GeSiO4 [I-4] by HSE06@PBE => calculated energy band gap 6.7 eV
Ga5NiLu3 [No. 189], +1% uniaxial strain parallel to [0001] by DFT (PBEsol) => N(E) within ~0.2 eV of EF 0.270 states/eV per atom